| compound | theory | theoretical band gap [eV] | experiment |
|---|---|---|---|
| sphalerite (ZnS) | an optimally tuned hybrid with spin-orbit coupling | 3.86 | band gap = 3.6 eV (β, 0 K) |